formula  symmetry  functional  result  experimental value
Co2GaB  C2/m  DFT-r2SCAN  volume per atom 10 A^3/atom  -
C28H2O10N28S4  P-1  G₀W₀@r2SCAN  calculated Eg,dir − Eg (G0W0, no excitonic effects) 0.01 eV  -
AgAs3  I-42d  r2SCAN with spin-orbit coupling  Eg (r2SCAN+SOC) 0.00 eV  -
BaO  P42/mnm  DFT-r2SCAN  optical dielectric constant calculated with r2SCAN 3.34  BaO (Fm-3m): electronic permittivity = 4 (298 K)